Computed values

Sc5SiSe2S2 (C2/m)
functional: HSE12s
mean atomic volume: 19.2 Å³ per atom

NiCu3 (I4/mmm), neutral Ni vacancy, 32-atom cell
functional: PBEsol
density of electronic states g(E) within roughly 0.4 eV on either side of the Fermi level: 0.562 states/eV per atom

In7P5Sb2 (P1), P_Sb (q = 0) center (site 1 of 2), 28-atom cell, μ_i = μ_i(pure element)
functional: PBEsol
E_form: -0.31 eV

Nb3N (100) surface (Pnma), film 13.7 angstroms in thickness
functional: r2SCAN
workfunction: 3.61 eV

Ir5Pt (Cmmm), (100) surface, 3.8 Å film
functional: vdW-DF-cx
theoretical bandgap: 0.00 eV

Ta4W3Mo4 (110) surface (C2/m), film 4.4 angstroms in thickness
functional: EAM (force field)
specific surface energy: 2.37 J/m²

Ga3AlN2As2 (P3m1), Te_As center (next to 4 Ga), 12.5% Te-doped
functional: PBEsol
unit cell dimension a: 3.578 Å
c-axis lattice parameter: 12.10 Å
⟨d⟩ from the doped site to its 4 NNs: 2.572 Å
lattice volume change on a per-atom basis: 2.622 %

MnAuCuAl (F-43m)
functional: PBEsol
stiffness matrix element C12: 143.5 GPa
stiffness matrix element C44: 85.92 GPa
maximum site-projected spin moment: 3.512 μ_B
Poisson's ratio from the Hill-averaged bulk and shear moduli: 0.410

Ag2RhAu (Cmmm)
functional: PBEsol
mean atomic volume: 15.9 Å³ per atom

Zr7SnNb2C4N6 (Cm), middle pair
functional: PBEsol
density of electronic states g(E) within roughly 0.4 eV on either side of the Fermi level: 0.279 states/eV per atom

Y3ScAl4 (P4/mmm), Zn_Al center (8-fold site), 1-in-16 replacement
functional: PBEsol
density of electronic states g(E) within roughly 0.4 eV on either side of the Fermi level: 0.481 states/eV per atom

Sr6GeO8 (Fm-3m), In_Sr center, 8.33% In-doped
functional: HSE06
remark: doubtful
net spin magnetisation per cell: 0.000 μ_B
maximum site-projected spin moment: 0.000 μ_B

RbMgBi (100) surface (P4/nmm), film 9.9 angstroms in thickness
functional: revTPSS
remark: doubtful: it includes the strain energy of another functional's geometry
specific surface energy: 0.37 J/m²

BaGdO3 (R-3c)
functional: HSE12s
maximum site-projected spin moment: 6.854 μ_B

SiGe (Pmma)
functional: r2SCAN
mean atomic volume: 21.4 Å³ per atom

MgTiAu4 (110) surface (P4/mmm), film 9.6 angstroms in thickness
functional: HSE06
workfunction: 4.46 eV